Simulation summary

## isolated Pd⁰–Lu⁰ atom pair, lowest electronic state found, head-on collision, by centre-of-mass energy
scalar-relativistic PBE0 results
remark: not checked against measurements
apsis of the collision at 1 eV: 1.800 Å
apsis of the collision at 3 eV: 1.730 Å
apsis of the collision at 10 eV: 1.587 Å
apsis of the collision at 30 eV: 1.400 Å
apsis of the collision at 100 eV: 1.159 Å
apsis of the collision at 300 eV: 0.938 Å

## an isolated pair of neutral Be and Ir atoms, lowest electronic state found, head-on collision, by centre-of-mass energy
scalar-relativistic PBE0 results
remark: not checked against measurements
apsis of the collision at 300 eV: 0.583 Å
apsis of the collision at 1000 eV: 0.3912 Å
apsis of the collision at 3000 eV: 0.2506 Å

## isolated B⁰–Ca⁰ atom pair, lowest electronic state found, head-on collision, by centre-of-mass energy
scalar-relativistic Hartree-Fock results
remark: not checked against measurements
apsis of the collision at 1 eV: 1.908 Å
apsis of the collision at 3 eV: 1.699 Å
apsis of the collision at 10 eV: 1.326 Å
apsis of the collision at 30 eV: 0.994 Å
apsis of the collision at 100 eV: 0.732 Å
apsis of the collision at 300 eV: 0.4969 Å

## isolated Cd⁰–Au⁰ atom pair, lowest electronic state found, head-on collision, by centre-of-mass energy
scalar-relativistic r²SCAN results
remark: not checked against measurements
apsis of the collision at 1 eV: 2.071 Å
apsis of the collision at 3 eV: 1.959 Å
apsis of the collision at 10 eV: 1.765 Å
apsis of the collision at 30 eV: 1.540 Å
apsis of the collision at 100 eV: 1.263 Å
apsis of the collision at 300 eV: 1.006 Å

## isolated V⁰–Xe⁰ atom pair, lowest electronic state found, head-on collision, by centre-of-mass energy
scalar-relativistic LDA results
remark: not checked against measurements
apsis of the collision at 1000 eV: 0.615 Å
apsis of the collision at 3000 eV: 0.4346 Å

## isolated Ge⁰–Sn⁰ atom pair, lowest electronic state found, head-on collision, by centre-of-mass energy
scalar-relativistic ωB97M-V results
remark: not checked against measurements
apsis of the collision at 1 eV: 1.919 Å
apsis of the collision at 3 eV: 1.815 Å
apsis of the collision at 10 eV: 1.616 Å
apsis of the collision at 30 eV: 1.384 Å
apsis of the collision at 100 eV: 1.118 Å
apsis of the collision at 300 eV: 0.891 Å

## isolated P⁰–Sc⁰ atom pair, lowest electronic state found, head-on collision, by centre-of-mass energy
scalar-relativistic Hartree-Fock results
remark: not checked against measurements
apsis of the collision at 1 eV: 1.989 Å
apsis of the collision at 3 eV: 1.795 Å
apsis of the collision at 10 eV: 1.514 Å
apsis of the collision at 30 eV: 1.236 Å
apsis of the collision at 100 eV: 0.952 Å
apsis of the collision at 300 eV: 0.691 Å

## isolated B⁰–Zn⁰ atom pair, lowest electronic state found, head-on collision, by centre-of-mass energy
scalar-relativistic PBE0 results
remark: not checked against measurements
apsis of the collision at 1 eV: 1.656 Å
apsis of the collision at 3 eV: 1.472 Å
apsis of the collision at 10 eV: 1.219 Å
apsis of the collision at 30 eV: 0.962 Å
apsis of the collision at 100 eV: 0.705 Å
apsis of the collision at 300 eV: 0.516 Å

## homonuclear pair of neutral sulfur atoms in isolation, lowest electronic state found, head-on collision, by centre-of-mass energy
scalar-relativistic LDA results
remark: not checked against measurements
apsis of the collision at 1000 eV: 0.4275 Å
apsis of the collision at 3000 eV: 0.2631 Å

## isolated Br⁰–Nb⁰ atom pair, lowest electronic state found, head-on collision, by centre-of-mass energy
scalar-relativistic r²SCAN results
remark: not checked against measurements
apsis of the collision at 1000 eV: 0.630 Å
apsis of the collision at 3000 eV: 0.4529 Å

## isolated N⁰–As⁰ atom pair, lowest electronic state found, head-on collision, by centre-of-mass energy
scalar-relativistic PBE0 results
remark: not checked against measurements
apsis of the collision at 1000 eV: 0.3883 Å
apsis of the collision at 3000 eV: 0.2432 Å

## an isolated pair of neutral V and Cr atoms, lowest electronic state found, head-on collision, by centre-of-mass energy
scalar-relativistic ωB97M-V results
remark: not checked against measurements
apsis of the collision at 1000 eV: 0.504 Å
apsis of the collision at 3000 eV: 0.3378 Å

## isolated V⁰–Ge⁰ atom pair, lowest electronic state found, head-on collision, by centre-of-mass energy
scalar-relativistic r²SCAN results
remark: not checked against measurements; r2SCAN's free V atom has a configuration that isn't the lowest in CCSD(T)
apsis of the collision at 1 eV: 1.762 Å
apsis of the collision at 3 eV: 1.665 Å
apsis of the collision at 10 eV: 1.482 Å
apsis of the collision at 30 eV: 1.259 Å
apsis of the collision at 100 eV: 1.000 Å

## an isolated pair of neutral Mn and Pt atoms, lowest electronic state found, head-on collision, by centre-of-mass energy
scalar-relativistic Hartree-Fock results
remark: not checked against measurements
apsis of the collision at 300 eV: 0.863 Å
apsis of the collision at 1000 eV: 0.647 Å
apsis of the collision at 3000 eV: 0.4676 Å

## isolated C⁰–Pb⁰ atom pair, lowest electronic state found, head-on collision, by centre-of-mass energy
scalar-relativistic PBE0 results
remark: not checked against measurements; lacks spin-orbit coupling, which matters here
apsis of the collision at 1 eV: 1.593 Å
apsis of the collision at 3 eV: 1.508 Å
apsis of the collision at 10 eV: 1.347 Å
apsis of the collision at 30 eV: 1.145 Å
apsis of the collision at 100 eV: 0.894 Å

## isolated Co⁰–Ru⁰ atom pair, lowest electronic state found, head-on collision, by centre-of-mass energy
scalar-relativistic ωB97M-V results
remark: not checked against measurements
apsis of the collision at 1 eV: 1.722 Å
apsis of the collision at 3 eV: 1.624 Å
apsis of the collision at 10 eV: 1.433 Å
apsis of the collision at 30 eV: 1.236 Å
apsis of the collision at 100 eV: 1.010 Å
apsis of the collision at 300 eV: 0.803 Å